r2SCAN molecular dynamics predicts that one impact of a neutral 50 eV Ar atom on (100)-oriented Si slab with a 2×1 reconstruction and every dimer atom singly terminated by Br (incident along the normal, aimed at a point 0.1 Å from the highest Si atom, on a line that passes 0.77 Å from Br 2.1 Å above the top and 0.10 Å from Si at the top, slab at 0 K, depths below the host's highest atom, negative above it) (remark: one trajectory, not a mean) has a kinetic energy of the slab (at 0.8 fs) of 0.00 eV, a kinetic energy of the slab (at 5 fs) of 0.00 eV, a kinetic energy of the slab (at 9.2 fs) of 0.00 eV, a kinetic energy of the slab (at 13.5 fs) of 0.07 eV, a kinetic energy of the slab (at 18.2 fs) of 2.14 eV and a kinetic energy of the slab (at 20.7 fs) of 7.44 eV.
r2SCAN molecular dynamics gives one impact of a neutral 25 eV Ar atom on Cl-covered α-cristobalite SiO2(101) (4.9 Cl atoms/nm²) (incident along the normal, aimed at a point 0.1 Å from the highest Si atom, on a line that passes 0.79 Å from Cl 1.9 Å above the top and 0.10 Å from Si at the top, slab at 0 K, depths below the host's highest atom, negative above it) (remark: one trajectory, not a mean) a kinetic energy of the slab (at 40.1 fs) of 15.57 eV, a kinetic energy of the slab (at 51 fs) of 13.41 eV, a kinetic energy of the slab (at 74.7 fs) of 7.58 eV, a kinetic energy of the slab (at 131 fs) of 8.75 eV, a kinetic energy of the slab (at 242 fs) of 7.77 eV and a kinetic energy of the slab (at 315.5 fs) of 5.96 eV.
r2SCAN molecular dynamics predicts that one impact of a neutral 25 eV Xe atom on fluorinated (-111) surface of monoclinic HfO2 with 18.3 fluorine atoms per square nanometer (incident along the normal, on a line that passes 1.14 Å from F 1.0 Å above the top and 1.30 Å from Hf 0.5 Å below the top, slab at 0 K, depths below the host's highest atom, negative above it) (remark: the total energy wasn't well conserved; one trajectory, not a mean) has a kinetic energy of the slab (at 66.1 fs) of 7.10 eV, a kinetic energy of the slab (at 90.1 fs) of 8.29 eV, a kinetic energy of the slab (at 165.1 fs) of 6.58 eV, a kinetic energy of the slab (at 222.1 fs) of 7.81 eV, a kinetic energy of the slab (at 249.1 fs) of 8.13 eV and a kinetic energy of the slab (at 303.1 fs) of 7.67 eV.
r2SCAN molecular dynamics predicts that one impact of a neutral 35 eV Ar atom on F- and NH-containing amorphous Si3N4 after atomic rearrangement (incident along the normal, on a line that passes 1.77 Å from H 0.7 Å above the top and 1.30 Å from N at the top, slab at 0 K, depths below the host's highest atom, negative above it) (remark: one trajectory, not a mean; a learned potential made the glass) has a kinetic energy of the slab (at 1 fs) of 0.00 eV, a kinetic energy of the slab (at 6 fs) of 0.00 eV, a kinetic energy of the slab (at 11 fs) of 0.04 eV, a kinetic energy of the slab (at 16.3 fs) of 0.73 eV, a kinetic energy of the slab (at 22.1 fs) of 3.79 eV and a kinetic energy of the slab (at 29.1 fs) of 9.79 eV.
r2SCAN molecular dynamics gives one impact of a neutral 50 eV Ar atom on clean TiN(100) (incident at 55° from the normal, on a line that passes 1.00 Å from N at the top and 0.68 Å from Ti 0.2 Å below the top, slab at 0 K, depths below the host's highest atom, negative above it) (remark: one trajectory, not a mean) a kinetic energy of the slab (at 135 fs) of 11.90 eV and a kinetic energy of the slab (at 344.4 fs) of 6.22 eV.